{"formula": "reaction Ir(EtCp)(chd)* + O* → Ir(chd)* + cyclo[C(CH2CH3)(O)CHCHCHCH]* on Ir(211)", "case": "chd: 1,3-cyclohexadiene", "xc": "rev-vdW-DF2", "remark": "this method puts whole depositions too far uphill; an adsorbate's ring lies on the surface, and has nearly left its metal", "Δ_rE for separately adsorbed species [eV]": -0.46}
{"formula": "AlCl₂I* → AlCl₂* + I* on Al/Cu-terminated θ-CuAl₂(101)", "xc": "optB88-vdW//rev-vdW-DF2", "remark": "this method puts whole depositions too far uphill", "Δ_rE for separately adsorbed species [eV]": -0.11}
{"formula": "reaction Zr(CH₃CH(CH₂)CH₃)F₃* → ZrF₃* + CH₃CH(CH₂)CH₃* on Al-terminated D023-ZrAl₃(110)", "xc": "rev-vdW-DF2", "remark": "this method puts whole depositions too far uphill", "Δ_rE for separately adsorbed species [eV]": 0.52}
{"formula": "Si(111), with one H on each top Si atom", "case": "etch step (*Si)GeH2Cl + H(g) → *Si• + GeH3Cl(g) (H• breaking the last Ge-Si back bond, from the Ge side), 1.15 nm² cell", "xc": "rev-vdW-DF2//r²SCAN+rVV10", "remark": "not checked against measurements", "overall reaction energy (isolated reactants to isolated products) [eV]": -0.80, "energy of the adsorbed products relative to the separated reactants [eV]": -1.07, "E_des of the gaseous product [eV]": 0.27}
{"formula": "loss of one H atom from adsorbed CH₂CHCC to the Si/Ti-terminated Ti₅Si₃(0001) surface, leaving CHCHCC* and H*", "xc": "rev-vdW-DF2", "remark": "not checked against measurements; the program warned about an electronic state", "Δ_rE for separately adsorbed species [eV]": -0.78}
{"formula": "uncovered W(110) surface", "case": "reaction Pt(MeCp)Me3 → Pt(MeCp)Me2* + Me* (dissociative adsorption), surface supercell of 1.13 nm²", "xc": "r²SCAN+rVV10", "remark": "not checked against measurements", "product energy referenced to the separated reactants [eV]": -5.88}
{"formula": "C–F bond cleavage in chemisorbed CF, leaving C and F adatoms on Rh(100)", "xc": "r²SCAN+rVV10//rev-vdW-DF2", "remark": "not checked against measurements", "Δ_rE for separately adsorbed species [eV]": -0.61}
{"formula": "α-cristobalite SiO₂(101) with 4.9 NH₂ per 100 Å²", "case": "etch step (*O)3Si(NH2) + HCl(g) → (*O)2SiCl(NH2) + *OH (HCl breaking the Si-O back bond), in-plane cell area of 1.63 nm²", "xc": "r²SCAN+rVV10", "remark": "not checked against measurements; the surface is metastable, as it has a lower form", "relative energy of the product (separated reactants = 0) [eV]": 0.73, "reaction energy at the most favourable site found (product relative to separated reactants) [eV]": 0.09}
{"formula": "ScI₂* dissociation into ScI* + I* on ScSi(010) (Sc/Si termination, c < a < b setting)", "xc": "RPBE//rev-vdW-DF2", "remark": "this method puts whole depositions too far uphill", "Δ_rE for separately adsorbed species [eV]": 0.58}
{"formula": "the reaction NiCl2* → NiCl* + Cl* on Ni/Si-terminated NiSi(111) precovered with 5.2 CH3 per nm²", "case": "1.16 nm² cell", "xc": "rev-vdW-DF2", "remark": "this method puts whole depositions too far uphill; the layer rearranges into a higher form than its reference, and a lower one may exist; it may split as it lands", "Δ_rE for separately adsorbed species [eV]": -0.16}
{"formula": "Si0.5Ge0.5(100)-(2×1), with one H on each dimer atom", "case": "etch step (*Ge)2(*SiH)Ge• + HF(g) → (*Ge)2(*SiH)GeF + H(g) (the dangling bond taking F from HF), 1.22 nm² cell", "xc": "HSE06-D3(BJ)//r²SCAN+rVV10", "remark": "not checked against measurements; one random arrangement of the alloy", "overall reaction energy (isolated reactants to isolated products) [eV]": 1.17}
{"formula": "otherwise H-covered Ge(001)-2×1", "case": "reaction SnCl4(g) → SnCl3* + Cl* (dissociative adsorption) at the two atoms of one dimer (bare Ge and bare Ge), 2.56 nm² cell", "xc": "rev-vdW-DF2//r²SCAN+rVV10", "remark": "not checked against measurements", "product energy referenced to the separated reactants [eV]": -2.33}
{"formula": "dissociation of adsorbed Ta(CH₃)₂(NH)Cl₂ to adsorbed Ta(CH₃)₂Cl₂ and NH on N-terminated ε-TaN(101̄1)", "xc": "rev-vdW-DF2", "remark": "this method puts whole depositions too far uphill", "Δ_rE for separately adsorbed species [eV]": -0.50}
{"formula": "amorphous Zn2SiO4", "case": "reaction Zn-O + HCl → Zn-Cl + H-O of one molecule with one Zn-O bond, at one 2 Å bond picked as typical, with the attacked Zn bonded to 5 O, and the leaving O to 4 Zn at angles of 87°, 119° and 126° to the bond", "xc": "r²SCAN on r²SCAN+rVV10 geometries", "remark": "the same calculation in r2SCAN+rVV10 missed its lab check on reaction energies; a learned potential made the glass; other bonds change too; the search is unsure in glasses with a metal; the molecule falls apart with no barrier; includes a lasting rearrangement of the glass", "ΔE_rxn (vs. free molecule + empty glass, negative = favourable) [eV]": 0.70}
{"formula": "AlH(CH₃)₂* → Al(CH₃)₂* + H* on Al/Ni-terminated NiAl(110) with 5.3 preadsorbed CH₃ per nm²", "case": "A = 0.94 nm²", "xc": "r²SCAN+rVV10//rev-vdW-DF2", "remark": "this method puts whole depositions too far uphill", "Δ_rE for separately adsorbed species [eV]": -0.05}
{"formula": "(1̄11) surface of monoclinic HfO₂, hydroxylated with 2.3 terminal and 2.3 bridging OH per nm²", "case": "reaction O-H* + O-ZrCl3* → (O)2ZrCl2* + HCl (later ligand exchange; following O-H* + ZrCl4 → O-ZrCl3* + HCl; the grafted Zr is bonded to two O and one OH of the surface), simulation cell of area 1.31 nm²", "xc": "RPBE//r²SCAN+rVV10", "remark": "not checked against measurements", "energy of the separated products relative to the initial state [eV]": 1.18, "reaction energy to the infinitely separated products, at the most favorable site found [eV]": 0.81, "energy change to the adsorbed products, before desorption [eV]": 1.24, "energy required to desorb the gaseous product [eV]": -0.06}
{"formula": "bond-breaking step HCOOH* → CHOH* + oxygen adatom on ruthenium (0001) with a preadsorbed PF₃ density of 2.9 nm⁻²", "case": "A = 1.02 nm²", "xc": "RPBE//rev-vdW-DF2", "remark": "not checked against measurements; an adsorbed state may be short-lived", "Δ_rE for separately adsorbed species [eV]": 0.07}
{"formula": "reaction Hf(cyclo[CCHCHCHCH])CpCl* → Hf(cyclo[CCHCHCHCH])(Cp)* + Cl* on Hf/N-terminated HfN(100)", "xc": "r²SCAN+rVV10//rev-vdW-DF2", "remark": "this method puts whole depositions too far uphill", "Δ_rE for separately adsorbed species [eV]": 0.25}
{"formula": "Hf₂Si₂O₅N₂ in non-crystalline form", "case": "reaction Hf-O + HCl → Hf-Cl + H-O of one molecule with one Hf-O bond, lowest of all such bonds tested", "xc": "rev-vdW-DF2 on r²SCAN+rVV10 geometries", "remark": "the same calculation in r2SCAN+rVV10 missed its lab check on reaction energies; a learned potential made the glass; the search is unsure in glasses with a metal; the attacked bond doesn't fully break", "ΔE_rxn (vs. free molecule + empty glass, negative = favourable) [eV]": -1.68}
{"formula": "the reaction RuHCl(CO)3* + H* → RuCl(CO)3* + H2* on Al/Ru-terminated RuAl(110)", "xc": "optB88-vdW//rev-vdW-DF2", "remark": "this method puts whole depositions too far uphill", "Δ_rE for separately adsorbed species [eV]": -0.02}
{"formula": "LaAlO₃ in non-crystalline form", "case": "reaction La-O + H2 → La-H + H-O of one molecule with one La-O bond, at one 2.4 Å bond chosen for a low-lying TS, where the attacked La has 7 O neighbors and the leaving O has 1 Al and 2 La, at 102° and 125° to the bond", "xc": "r²SCAN on r²SCAN+rVV10 geometries", "remark": "the same calculation in r2SCAN+rVV10 missed its lab check on reaction energies; a learned potential made the glass; other bonds change too; the search is unsure in glasses with a metal", "ΔE_rxn (vs. free molecule + empty glass, negative = favourable) [eV]": 0.15}
{"formula": "splitting of SiH₃SiH₂SiH₂* into SiH₃SiH₂* and SiH₂* on the Mo₅Si₃(110) surface with silicon as the outermost layer", "xc": "RPBE//rev-vdW-DF2", "remark": "not checked against measurements; a bond is so stretched that an adsorbate may be little more than its pieces", "Δ_rE for separately adsorbed species [eV]": -0.46}
{"formula": "GaF3(01-12) at its fivefold site", "case": "ligand transfer F* + SiCl4 → Cl* + SiFCl3, which hands Cl to a top Ga atom (originally bonded to 5 F; already with 1 Cl in place of as many F), 2.01 nm² cell", "xc": "HSE06-D3(BJ)//r²SCAN+rVV10", "remark": "not checked against measurements; other bonds change too; the ligand ends on another atom", "overall reaction energy, separated reactants to separated products [eV]": -0.96, "energy change on desorption of the gaseous product [eV]": 0.14}
{"formula": "decomposition of Al(Me-amd)* to Al* and Me-amd* on copper (111)", "case": "Me-amd: N,N'-dimethylacetamidinate", "xc": "optB88-vdW//rev-vdW-DF2", "remark": "this method puts whole depositions too far uphill", "Δ_rE for separately adsorbed species [eV]": 1.47}
{"formula": "reaction Ti(CH3CH(CH3)O)3* → Ti(CH3CH(CH3)O)2* + CH3CH(CH3)O* on Si/Ti-terminated C54-TiSi2(131) (axes a < b < c)", "xc": "r²SCAN+rVV10//rev-vdW-DF2", "remark": "this method puts whole depositions too far uphill", "Δ_rE for separately adsorbed species [eV]": 0.28}
{"formula": "reaction SiH3Cl* → SiH3* + Cl* on Si-terminated tetragonal MoSi2(112) precovered with 3.6 (Cp) per nm²", "case": "A = 1.65 nm²", "xc": "RPBE//rev-vdW-DF2", "remark": "not checked against measurements; the layer rearranges into a higher form than its reference, and a lower one may exist; the search may have missed a lower arrangement of the layer", "Δ_rE for separately adsorbed species [eV]": 0.35}
{"formula": "Ta₂O₅ in non-crystalline form", "case": "reaction Ta-O + HBr → Ta-Br + H-O of one molecule with one Ta-O bond, for one 1.89 Å Ta–O bond chosen for its low-energy transition state, attacked Ta coordinated by 5 O, leaving O by 2 Ta, Ta–O–Ta angle 160°", "xc": "r²SCAN on r²SCAN+rVV10 geometries", "remark": "the same calculation in r2SCAN+rVV10 missed its lab check on reaction energies; a learned potential made the glass; the search is unsure in glasses with a metal; the molecule splits at another bond first; the attacked bond doesn't fully break", "ΔE_rxn (vs. free molecule + empty glass, negative = favourable) [eV]": 0.61}
{"formula": "bare Ta(110)", "case": "reaction Si2H6 → SiH3* + SiH3* (dissociative adsorption), 1.23 nm² cell", "xc": "r²SCAN+rVV10", "remark": "not checked against measurements; other bonds change too", "product energy referenced to the separated reactants [eV]": -5.77}
{"formula": "β-Si₃N₄(0001) with 6.0 × 10¹⁴ NH₂/cm² and 6.0 × 10¹⁴ NH/cm²", "case": "etch step (*N)GeF3 + HF(g) → *NH + GeF4(g) (HF breaking the last Ge-N back bond; once the site has reacted with 2 HF; Ge in place of the reacting Si atom; the site also has a dative bond to *NH; the site also has a dative bond to *NH2), in-plane cell area of 1.50 nm²", "xc": "HSE06-D3(BJ)//r²SCAN+rVV10 with a ωB97M-V cluster correction", "remark": "not checked against measurements; other bonds change too; the reference surface relaxed to a lower form", "overall reaction energy (isolated reactants to isolated products) [eV]": 0.62}
{"formula": "bond-breaking step HCOOH* → CHOH* + oxygen adatom on molybdenum (321) with a preadsorbed N(CH₃)₂ density of 3.6 nm⁻²", "case": "A = 1.11 nm²", "xc": "optB88-vdW//rev-vdW-DF2", "remark": "not checked against measurements; an adsorbed state may be short-lived", "Δ_rE for separately adsorbed species [eV]": -0.90}
{"formula": "otherwise H-covered InN(0001)-(2×2) N-adatom surface", "case": "reaction CH3* + H* → CH4(g) (recombinative desorption) at an adatom and the nearest rest atom (N-CH3 and In-H), surface supercell of 1.30 nm²", "xc": "rev-vdW-DF2//r²SCAN+rVV10", "remark": "not checked against measurements; a structure isn't fully relaxed", "E_rxn to fully separated products [eV]": 1.34, "ΔE_des of the gaseous product [eV]": 0.18}
{"formula": "SrTiO₃ in non-crystalline form", "case": "reaction Sr-O + HF → Sr-F + H-O of one molecule with one Sr-O bond, one site picked for a low TS, d(Sr–O) = 2.55 Å, CN(attacked Sr) = 6 O, CN(leaving O) = 1 Ti + 3 Sr, angles to the bond at O = 93°, 100°, 143°", "xc": "r²SCAN+rVV10", "remark": "this method missed its lab check on reaction energies; a learned potential made the glass; other bonds change too; the search is unsure in glasses with a metal; the molecule falls apart with no barrier; the attacked bond doesn't fully break", "ΔE_rxn (vs. free molecule + empty glass, negative = favourable) [eV]": -1.73}